Simulation summary

Calculations on a Ga atom (bonded to 4 O at 1.80 to 1.94 Å) in amorphous In-Ga-Zn-O (In:Ga:Zn = 4:2:3) (defect-free, quenched sample 3) with LAK on r2SCAN geometries (remark: such values missed their lab check; a learned potential made the glass) yield a quadrupole coupling C_Q of ⁷¹Ga of -22.9 MHz.
With ωB97M-V//ωB97X-D3(BJ), we obtain for the N2 + NH dissociation channel of the isolated HN3 molecule (parent molecule: hydrazoic acid) (remark: not checked against measurements) a bond dissociation energy at 0 K of 0.62 eV.
With r2SCAN+rVV10//rev-vdW-DF2, we obtain for NH3(ads) → NH2(ads) + H(ads) on Mo(110) at a CO precoverage of 12.5 nm⁻² (1.12 nm² cell) (remark: the same calculation in rev-vdW-DF2 missed its lab check on clean surfaces' barriers) an activation barrier from the adsorbed reactant of 1.15 eV and an energy of the transition state less that on the clean surface, both relative to the gas of 0.19 eV.
Calculations on cluster of 4 Pt atoms on Pt(111) (unreacted with the surface) with PBEsol (remark: the same calculation in r2SCAN+rVV10 missed its lab check) yield an energy of the heaped or upright form less the flat-lying form of 0.41 eV.
With r2SCAN, we obtain for interstitial H in wurtzite GaN (space group P63mc) (charge -1, C3v symmetry, local vibrational mode: the highest of 2, 2-fold degenerate) a share of the mode's kinetic energy (on the defect's H) of 0.96.
Calculations on gaseous Mo(O)H2 (name: dihydridooxomolybdenum) with PBE0-D3(BJ)//ωB97X-D3(BJ) (remark: not checked against measurements; a ground state's spin is unsure) yield an adiabatic electron affinity of 1.26 eV and an anion vertical detachment energy of 1.28 eV.
Calculations on V_O in polar orthorhombic hafnium oxide (space group Pca21) (charge +1, spin 1/2, on the O site with 3 Hf at a mean 2.10 Å, about C1 symmetry, nucleus: Hf with 7 O at 2.04 to 2.26 Å, 6.47 Å from the atom with the most spin) with r2SCAN on HSE06 geometries (remark: hardly checked against measurements for such a metal; the electron may be partly the host's own; the orbital term is left out, and may be large; the isotropic part lacks core polarization) yield an isotropic ¹⁷⁷Hf hyperfine coupling a of 15.6 MHz and an axial ¹⁷⁷Hf hyperfine coupling b (A∥ = a + 2b) of 0.50 MHz.
With B2GP-PLYP-D3(BJ)//ωB97X-D3(BJ), we obtain for the gas-phase dissociative ionization e⁻ + InH2(NEt2) → InH(NEt2)⁺ + H + 2 e⁻ (remark: not checked against measurements) a thermochemical threshold energy at 0 K of 8.90 eV.